DFT results

Q: What does rev-vdW-DF2 give for MoO2Cl2 adsorbed on Mo(321) precovered with 12.6 NH per nm² (1.11 nm² cell) (remark: a bond is so stretched that an adsorbate may be little more than its pieces; it may split as it lands)?
A: The shortest bond from adsorbate Mo to surface Mo is 2.67 Å, the shortest bond from adsorbate Cl to surface Mo is 2.46 Å, the Mo-Cl bond length within the adsorbate is 2.43 Å and the longest Mo-O bond length within the adsorbate is 1.76 Å.